[DFT (PBEsol)] CuO [P4_2/mmc, No. 131], uniaxial strain ∥ [001]: +2.4%: calculated energy band gap = 0.00 eV
[DFT (PBEsol)] Pd3Au [Pm-3m, No. 221], keeping the Cu3Au lattice: calculated energy band gap = 0.00 eV